First-principles data

rev-vdW-DF2 predicts that Ga_Al in Pt₂PdAl [P4/mbm, #127] (1 in 8) has a D(E) averaged from about 0.4 eV below to about 0.4 eV above EF of 0.612 states/eV per atom.
MEAM (force field) predicts that Pt₃Ni₄ [R3̄m, #166] has an incompressibility of 226 GPa.
EAM (force field) gives the (10-11) surface of Ta7Ni6 [R-3m] (12.5 Å film) a surface energy σ of 2.20 J/m^2.
DFT (PBEsol) predicts that the (100) face of In₃GaAl₂N₆ [C2, #5] (9.9 Å film) has an ionization potential (IP) of 5.30 eV.
DFT (PBEsol) predicts that La_Eu in EuPtGe [P2₁3, #198] (1 in 8) has a D(E) averaged from about 0.4 eV below to about 0.4 eV above EF of 2.304 states/eV per atom, a spin polarisation near the Fermi level of 86.20 %, a total spin moment ms of the cell of 48.55 Bohr magnetons and a highest spin magnetic moment among all atomic sites of 6.782 Bohr magnetons.
HSEsol predicts that the (001) face of β-ZnMoO₄ (9.7 Å film) has a calculated direct band gap of 4.743 eV. When bulk ZnMoO4 (wolframite, P2/c) is measured, the band gap is 3.22 eV.
mBEEF gives neutral Kᵢ in KTlAu₂Te₂ [P3̄m1, #164] (24-atom cell, from the pure elements) (remark: doubtful: it includes the strain energy of another functional's geometry) a formation energy of 0.53 eV.
r2SCAN+SOC gives the (110) surface of Ru2AgCu3 [Amm2] (4.4 Å film) a work function Φ of 4.79 eV.
TM predicts that KNaTl2Cl8 [I-4] has an effective mass of electrons of 0.54 m_e.
DFT-LDA gives BaSrSbI [R3m, #160] a V/N of 39.4 Å³ per atom.
DFT (PBEsol) gives the (110) face of face-centered cubic Ru (8.0 Å film) a surface energy σ of 3.20 J/m^2.
DFT (PBEsol) gives Au_Cd in perovskite CdSnO₃ (1 in 8) a total spin moment ms of the cell of 0.926 Bohr magnetons and a highest spin magnetic moment among all atomic sites of 0.419 Bohr magnetons.